According to DFT-r2SCAN, trigonal PdCs₂TeO₆ (space group P3̄m1) has a formation energy of -1.30 eV/atom.

According to MS0, the monoclinic Co-Cu-Al compound CoCu₄Al₅(100) surface (space group C2/m) (15.0 Å film) (remark: doubtful: it includes the strain energy of another functional's geometry) has a surface energy of 1.82 J/m2.

At the DFT-PBEsol level, the (001) surface of NaCoF3 (space group Pnma) (10.7 Å film) (remark: not the ground state) shows an ionization potential of 4.44 eV.

According to HSE03, a P_N center (next to 6 Hf) in rhombohedral hafnium titanium vanadium nitride (Hf₂Ti₂VN₅) (space group R3̄m) (6.67% P) has a net spin moment of the cell of 4.433 μB and a largest spin moment on one atom of 1.632 μB.

According to DFT-r2SCAN, a (0001)-oriented surface of trigonal titanium aluminum oxide (Ti₆Al₂O) (space group P3̄m1) (9.3 Å film) has a mean distance to the nearest neighbour of 2.249 Å, a distance between the film's outermost nuclei of 7.216 Å and a shortest distance between two atoms of 2.071 Å.

According to SG4, LaRu2SiAs (space group I4mm) has a density of states within about 0.2 eV of the Fermi level of 0.449 states/eV per atom.

At the DFT-PBEsol level, a C_B center in rhombohedral calcium iridium boride (Ca₂IrB) (space group R3m) (1 in 13) shows a density of states within about 0.4 eV of the Fermi level of 0.598 states/eV per atom.

According to DFT-r2SCAN, a neutral N vacancy (site 1 of 8) in ScAlN2 (space group Pm) (32-atom cell, from the pure elements) has a formation energy of 5.14 eV.

According to PBEsol+DMFT, sanguite (KCuCl3) (space group P21/c) (remark: not the ground state) has a computed band gap of 0.00 eV.

According to DFT-HSE06, the rhombohedral Mg-La-Pd compound MgLaPd₂(112̄0) surface (space group R3̄m) (9.0 Å film) (remark: doubtful: it includes the strain energy of another functional's geometry) has a surface energy of 1.08 J/m2.

According to DFT-PBEsol, cubic Co₄Mn₈SiGe₃ (space group P4̄3m) has a volume of 11.1 Å³/atom.

According to CAM-B3LYP, rhombohedral TiZrHfS₃Se₃ (space group R3) has an onset of strong absorption (10 per μm) of 4.019 eV, a reflectance at 589 nm of 22.09 %, a refractive index at 589 nm of 2.773, an extinction coefficient at 589 nm of 0.000, a refractive index at 193 nm of 2.472 and an extinction coefficient at 193 nm of 1.324.

At the DFT-PBEsol level, NbPd3Zn2 (space group P4/mmm) shows a density of states within about 0.4 eV of the Fermi level of 0.410 states/eV per atom.

At the PBEsol+D3(BJ) level, a neutral V_Al center (site 1 of 2) in rhombohedral zinc aluminum tin oxide (ZnAl₂SnO₆) (space group R3) (40-atom cell) shows a net spin moment of the cell of 2.998 μB and a largest spin moment on one atom of 0.268 μB.

According to SCAN, a neutral Alᵢ center in orthorhombic cadmium tin oxide (Cd₂SnO₄) (space group Pbam) (28-atom cell) has a computed widest gap near the Fermi level of 0.313 eV and a computed gap between filled and empty levels of 0.000 eV.

According to r²SCAN+SOC, a neutral V_Nb center (site 3 of 3) in tetragonal Ta-Nb compound TaNb₇ (space group I4/mmm) (32-atom cell, Ta-rich) (remark: doubtful: it includes the strain energy of another functional's geometry) has a formation energy of 3.04 eV.

According to PET-MAD-S 1.6 (machine-learned potential), a (110)-oriented surface of monoclinic yttrium molybdenum nitride (YMoN₃) (space group P2₁/m) (11.9 Å film) has a surface energy of 0.98 J/m2.

At the PET-OMAD-S (machine-learned potential) level, Li substituting for Ge (site 4 of 4) in SnGe2Te3 (space group Cm) (1 in 12) shows a substitution energy of -1.39 eV.

At the vdW-DF-cx level, MnFe3Ni4 (space group P2/m) shows a density of states within about 0.4 eV of the Fermi level of 0.898 states/eV per atom, a spin polarisation near the Fermi level of -34.78 % and a largest spin moment on one atom of 3.143 μB.

At the DFT-PBEsol level, the (010) surface of Al5P3As2 (space group Cm) (7.8 Å film) shows an electron affinity of 4.43 eV.

At the DFT-PBEsol level, the monoclinic AlIn₂As₂Sb(010) surface (space group Cm) (6.5 Å film) shows a surface energy of 0.58 J/m2.

At the DFT-PBEsol level, a Cd_In center in tetragonal barium indium gallium germanide (Ba₂InGa₃Ge₄) (space group P4̄m2) (1 in 4) (remark: doubtful) shows a substitution energy of -0.17 eV.

According to vdW-DF2, a Li_Ir center in cubic Nb-Ir compound Nb₃Ir (space group Pm3̄n) (1 in 8) (remark: doubtful: it includes the strain energy of another functional's geometry) has a substitution energy of 2.86 eV.

At the rVV10 level, orthorhombic zirconium sulfide (ZrS₂) (space group Cmc2₁) shows a volume of 23.4 Å³/atom.